Computed values

[DD-r2SCAN] α-quartz SiO2 in P3221, Mg on Si's site next to interstitial H, net spin 0 μB at charge +1 and 1 μB at charge 0, in a metastable form at charge 0 (remark: it has rearranged away from the named sites; a lower electronic state was found; one vibration describes it poorly; such values missed their lab check): Huang Rhys factor (charge +1, from the geometry of charge 0) = 77, effective phonon energy (charge +1, along the +1/0 configuration coordinate) = 51 meV, Huang Rhys factor (charge 0, from the geometry of charge +1) = 360, effective phonon energy (charge 0, along the +1/0 configuration coordinate) = 15 meV, emission width at 0 K (electron capture at charge +1) = 1.07 eV